Computed values

| Formula | System | Functional | Remark | Result |
|---|---|---|---|---|
| α-cristobalite SiO2(101) surface with a single-silanol density of 4.9 nm⁻² | reaction O-H* + GaMe3 → O-GaMe2* + CH4 (first ligand exchange), 1.63 nm² simulation cell | ωB97M-V//r²SCAN+rVV10 with a CCSD(T) cluster correction | r2SCAN+rVV10 missed its lab check on barriers | activation barrier (from the adsorbed state) 0.92 eV; transition-state energy (relative to the separated reactants) 0.12 eV; reverse barrier (from the adsorbed products) 1.78 eV; overall barrier (largest rise from any state to a later one, desorption included) 0.92 eV |
| H/Si(111) at a coverage of one H on every top-layer Si atom | etch step (*Si)GeH3 + HF(g) + H2O(g) → *SiH + GeH3F(g) + H2O(g) (HF breaking the last Ge-Si back bond, with H2O as the proton's relay), lateral cell size: 1.15 nm² | HSE06-D3(BJ)//r²SCAN+rVV10 | r2SCAN+rVV10 missed its lab check on barriers; the saddle covers only part of the step | activation barrier (from the adsorbed state) 1.96 eV; transition-state energy (relative to the separated reactants) 1.28 eV; reverse barrier (from the adsorbed products) 1.61 eV |
| Ge-terminated Si(001)-(2×1), clean apart from the reaction site, with Ge as the top atomic layer | reaction SiH2Cl* → SiH2* + Cl* (decomposition of an adsorbed fragment; the group's Cl moves to a surface Ge atom that is three or more bonds from its site, and its Si atom bonds to a surface Ge atom that is two bonds from its site) at the two atoms of one dimer (Ge-SiH2Cl and Ge-Cl), 2.36 nm² simulation cell | HSE06-D3(BJ)//r²SCAN+rVV10 | r2SCAN+rVV10 missed its lab check on barriers; a state with two lone dangling bonds may have a lower, spin-polarized form | activation barrier 0.90 eV; reverse barrier 0.53 eV |
| β-phase Si3N4 (0001) surface functionalized with NH2 at 6.0 groups/nm² and NH at 6.0 groups/nm² | etch step (*N)2SiF2 + COF2(g) → (*N)SiF3 + *N(COF) (COF2 breaking the Si-N back bond; once the site has reacted with 1 HF; the site also has a dative bond to *NH2), lateral cell size: 1.50 nm² | RPBE//r²SCAN+rVV10 | r2SCAN+rVV10 missed its lab check on barriers | activation barrier (from the adsorbed state) 1.91 eV; transition-state energy (relative to the separated reactants) 1.90 eV; reverse barrier 0.61 eV |